Computed values

r²SCAN gives Ar at the Σ13 (510)[001] symmetric tilt grain boundary in bcc Mo (one solute atom per 0.76 nm²) (remark: not checked against measurements) a free-surface segregation energy, ΔE_seg^FS, relative to substitutional solute in bulk Mo, with the solute where cleavage leaves it (negative = segregation favored) of -8.38 eV.
r²SCAN gives Ag solute atom at a CSL interface of Mo(110) and Ti(0001) (one solute per 1.05 nm² of interface, lattice-matched at 15:14 surface cells with a 0.4° twist, mismatch strain of 1.4% and -0.6% taken up by Ti) (remark: not checked against measurements; an idealized interface, with no sites tried inside the Ti; the partner has distorted; a lower, rearranged form isn't counted; the host has moments that may be an artifact) a solute energy on the Ti cleavage surface minus that on a substitutional site in bulk Mo (negative means segregation) of -2.00 eV.